crystal	symmetry	case	method	remark	result
Ca6HfO8	Fm-3m	-	hybrid DFT (HSE06)	-	lattice thermal conductivity along the most conductive direction at 600 K from the Boltzmann transport equation with HSE06 3.43 W/mK
Mg2Si5N8	Cc	temperature: 600	hybrid DFT (HSE06)	-	lattice thermal conductivity along the most conductive direction at 600 K from the Boltzmann transport equation with HSE06 6.63 W/mK; Tr(κ$_L$)/3 of the isotope-pure crystal at 600 K from the phonon Boltzmann equation with HSE06 5.39 W/mK; four-phonon scattering fraction for heat-carrying phonons at 600 K (BTE, HSE06) 17.5 %; phonon mean free path at 50% cumulative lattice thermal conductivity at 600 K (BTE, HSE06) 46.3 nm; HSE06 lattice thermal conductivity in the a direction at 600 K from the phonon BTE 5.60 W/mK; κ$_L$ along b at 600 K (BTE, HSE06) 4.29 W/mK
aluminum molybdenum oxide Al$_2$MoO$_6$	P4$_2$/mnm	temperature: 600	hybrid DFT (HSE06)	-	lattice thermal conductivity along the most conductive direction at 600 K from the Boltzmann transport equation with HSE06 5.06 W/mK; Tr(κ$_L$)/3 of the isotope-pure crystal at 600 K from the phonon Boltzmann equation with HSE06 4.89 W/mK; four-phonon scattering fraction for heat-carrying phonons at 600 K (BTE, HSE06) 13.2 %; phonon mean free path at 50% cumulative lattice thermal conductivity at 600 K (BTE, HSE06) 8.2 nm; HSE06 lattice thermal conductivity in the a direction at 600 K from the phonon BTE 5.06 W/mK; κ$_L$ along b at 600 K (BTE, HSE06) 5.06 W/mK
ZrTe4	P4/mcc	temperature: 600	hybrid DFT (HSE06)	without scattering by electrons; metallic, and in good metals electrons carry most of the heat; the lattice part leaves out scattering by electrons, so may be too high	lattice thermal conductivity along the most conductive direction at 600 K from the Boltzmann transport equation with HSE06 3.07 W/mK; Tr(κ$_L$)/3 of the isotope-pure crystal at 600 K from the phonon Boltzmann equation with HSE06 2.27 W/mK; HSE06 lattice thermal conductivity in the a direction at 600 K from the phonon BTE 1.84 W/mK; κ$_L$ along b at 600 K (BTE, HSE06) 1.84 W/mK; lattice part of the thermal conductivity parallel to c at 600 K (Boltzmann transport theory, HSE06 hybrid DFT) 3.07 W/mK